| Crystal | Space group | Case | Theory | Remark | Result |
|---|---|---|---|---|---|
| Sc2VO5 | I-4 | Nb substituting for V (4-fold site), 1 in 5 | HSE06 | - | calculated gap between filled and empty levels 0.497 eV; net spin moment of the cell 5 μB; largest spin moment on one atom 1.228 μB |
| rhombohedral Ba2 I1 P1 | #166 | (11-20) surface, 11.7 Å thin film | PBEsol | - | calculated band gap 0.91 eV |
| tetragonal Sc4FeCo3 intermetallic | #139 | (100) surface, 10.8 Å thin film | r2SCAN | - | density of states within about 0.2 eV of the Fermi level 0.627 states/eV per atom; spin polarisation near the Fermi level -28.20 %; largest spin moment on one atom 2.644 μB |
| hexagonal lanthanum manganese tin germanide LaMn6Sn4Ge2 | #191 | - | PBEsol | - | volume 16.3 Å³ per atom |
| orthorhombic Al4 As1 In1 P2 Sb2 | #44 | - | r2SCAN | - | volume 25.4 Å³ per atom |
| rhombohedral manganese titanium chromium telluride Mn2TiCrTe6 | #146 | V(Te)^0 defect (site 2 of 2), supercell size: 30 atoms, reference: pure elements | LDA | doubtful: it includes the strain energy of another functional's geometry | formation energy 1.97 eV |
| tetragonal cobalt silicide Co3Si | #140 | - | PBEsol | - | formation energy -0.33 eV per atom |
| La3Ag4Sn2Ge2 | C2/m | Al substituting for Sn, 1 in 6 | PBEsol | - | substitution energy 0.62 eV |
| hexagonal HfTiPd4Al2 intermetallic | #187 | Ga(Al) defect, site fraction 1/8 | HSE12s | - | density of states within about 0.4 eV of the Fermi level 0.466 states/eV per atom |
| ZrPd2Al5 intermetallic | - | slab cut parallel to the (100) plane, thickness ≈ 10 Å, indices referred to the ordered cell | BEEF-vdW | - | density of states within about 0.2 eV of the Fermi level 0.380 states/eV per atom |
| tetragonal nickel rhodite | - | As(O) defect, site fraction 1/16 | HSE06 | - | density of states within about 0.4 eV of the Fermi level 0.053 states/eV per atom; spin polarisation near the Fermi level -58.29 %; net spin moment of the cell 7 μB; largest spin moment on one atom 1.718 μB |
| triclinic Pb8 S1 Te7 | #2 | In(Pb) defect (site 2 of 4), site fraction 1/16 | HSE06 | doubtful | calculated widest gap near the Fermi level 0.316 eV |
| monoclinic tungsten vanadium selenide WV3Se8 | #8 | atomically thin sheet, layer count 2 | r2SCAN+rVV10 | - | calculated band gap 0.00 eV |
| orthorhombic Mg2Y2Cu intermetallic | #72 | (100) surface, 9.5 Å thin film | r2SCAN | - | work function 3.21 eV |
| orthorhombic hafnium niobium germanide HfNb2Ge | #63 | - | PBEsol | - | elastic Debye temperature 320.6 K |
| monoclinic Au1 Ba1 Bi1 Pt1 Sb1 | #11 | (010) surface, 4.8 Å thin film | r2SCAN | - | mean distance to the nearest neighbour 2.813 Å; distance between the film's outermost nuclei 2.950 Å; shortest distance between two atoms 2.656 Å |
| tetragonal cadmium mercury selenide CdHgSe2 | #122 | Br(Se) defect, site fraction 1/16 | PET-MAD-S 1.6 (machine-learned potential) | - | substitution energy -0.51 eV |
| tetragonal WFePt2 intermetallic | #139 | (100) surface, 3.8 Å thin film | HSE06 | doubtful: it includes the strain energy of another functional's geometry | surface energy 2.37 J/m² |
| rhombohedral iron copper antimonide Fe3CuSb12 | #148 | V(Fe)^0 defect, cell size N_atoms = 32 | PBEsol+DMFT | - | largest lasting moment of a d shell in the paramagnet 0.595 μB; largest instantaneous moment of a d shell 1.762 μB |
| LaBi2Sb2 | Cmcm | - | LDA | - | volume 29.2 Å³ per atom |
| Mn2IrN | P-6m2 | (11-20) surface, 9.2 Å film | HSE06 | doubtful: it includes the strain energy of another functional's geometry | surface energy -2.12 J/m² |
| InGa2AsSb2 | P3m1 | Se substituting for Sb (next to 1 Ga and 3 In), 1 in 8 | LDA | - | substitution energy -0.63 eV |
| tetragonal Ru2CoNi2Al5 intermetallic | #99 | (110) surface, 4.2 Å thin film | HSEsol | - | work function 4.85 eV |
| tetragonal Al2 Cu1 Fe1 Pt2 Ti2 | #115 | Ag(Cu) defect, site fraction 1/4 | r2SCAN | - | density of states within about 0.4 eV of the Fermi level 0.473 states/eV per atom; spin polarisation near the Fermi level 9.74 %; net spin moment of the cell 7.053 μB; largest spin moment on one atom 2.142 μB |